1. RuMgAs in P-62m, (10-10) surface, d_slab = 11.6 Å: DFT-PBEsol surface energy per unit area 1.48 J/m^2